Simulation summary

When inward migration of atomic phosphorus at the (100) surface of palladium (P areal density 1.6 nm⁻², from the energetically preferred site in the top 2.15 Å to that 2.15–4.3 Å below the surface) is calculated with rev-vdW-DF2 (remark: not checked against measurements; a host atom moved far off its site; metastable, as a structure with a displaced host atom lies lower; the saddle leads to a state with a displaced host atom), the preexponential factor A at 300 °C is 5.6e+12 s⁻¹.